NbMnCoIr (space group Pmmm)
functional: DFT-r2SCAN
abs. cross section per particle volume (small sphere in water, 400–700 nm): 8.6 μm²/μm³
abs. cross section per particle volume (small sphere in water, 700–1350 nm): 4.3 μm²/μm³